r²SCAN+rVV10 run on SiMe2(NMe2)2 adsorbed on bare NiAl(110), molecular adsorption, coverage 1.08 nm⁻² (remark: this method missed its lab check) finished: E_ads (negative for stable adsorption) = -1.13 eV
ωB97M-V//r²SCAN+rVV10 run on SiMe3Cl adsorbed on Si(111), with one CH3 on each top Si atom, molecular adsorption, coverage 0.87 nm⁻² (remark: not checked against measurements) finished: E_ads (negative for stable adsorption) = -0.35 eV
optB88-vdW//rev-vdW-DF2 run on O2 on Cl-precovered Rh(111) (6.0 Cl/nm²), supercell area of 1.01 nm² (remark: the same calculation in rev-vdW-DF2 missed its lab check on clean surfaces) finished: adsorption energy (negative values indicate binding) = -1.34 eV
RPA+rSE@PBEsol//r²SCAN+rVV10 run on NH3/β-Si3N4(0001) with 6.0 NH2 and 6.0 NH per nm², molecular adsorption, coverage 0.67 nm⁻² (remark: not checked against measurements) finished: E_ads (negative for stable adsorption) = -0.26 eV
RPBE-D3//r²SCAN+rVV10 run on W(CO)6 adsorbed on bare monoclinic ZrO2(-111), coverage 0.75 per nm², intact (remark: not checked against measurements) finished: E_ads (negative for stable adsorption) = -0.57 eV
RPBE-D3//r²SCAN+rVV10 run on ReO3Me adsorbed on α-cristobalite SiO2(101) with 4.9 single silanols per nm², molecular adsorption, coverage 0.61 nm⁻² (remark: the same calculation in r2SCAN+rVV10 missed its lab check) finished: E_ads (negative for stable adsorption) = -0.58 eV
rev-vdW-DF2 run on Hf(OEt)4 adsorbed on bare Cu(111), molecular adsorption, coverage 0.67 nm⁻² (remark: the same calculation in r2SCAN+rVV10 missed its lab check; counts from the monomer, though the vapour can be largely dimers) finished: E_ads (negative for stable adsorption) = -1.30 eV
RPBE-D3//r²SCAN+rVV10 run on O adatom on clean α-MoO3(010), adsorbate surface density 0.77 × 10¹⁸ m⁻² (remark: not checked against measurements) finished: E_ads (negative for stable adsorption) = -1.91 eV, binding energy relative to ½ O2 (negative = more stable than ½ O2) = 0.99 eV
rev-vdW-DF2 run on CH3C(CH3)NH/ε-TaN(10-11) (N-terminated surface) (remark: this method missed its lab check) finished: adsorption energy (negative values indicate binding) = -2.99 eV, formation energy w.r.t. CH4(g) + NH3(g) + H2(g) = 0.14 eV
HSE06-D3//r²SCAN+rVV10 run on In(NMe2)3 adsorbed on bare wurtzite ZnO(10-10), molecular adsorption, coverage 0.54 nm⁻² (remark: not checked against measurements; counts from the monomer, though the vapour can be largely dimers) finished: E_ads (negative for stable adsorption) = -4.28 eV
HSE06-D3//r²SCAN+rVV10 run on H2S adsorbed on fluorinated β-Ga2O3(010) with 2.9 terminal and 8.7 bridging F per nm², molecular adsorption, coverage 0.73 nm⁻² (remark: not checked against measurements; the surface is metastable, as it has a lower form) finished: E_ads (negative for stable adsorption) = -1.25 eV
RPBE//rev-vdW-DF2 run on SiCl2 on the Si/Ti-terminated (0001) surface of Ti5Si3 (remark: the same calculation in rev-vdW-DF2 missed its lab check; the program warned about an electronic state; some starts fell apart, so it may be short-lived) finished: adsorption energy (negative values indicate binding) = -2.58 eV, formation energy w.r.t. HCl(g) + SiH4(g) + H2(g) = -2.66 eV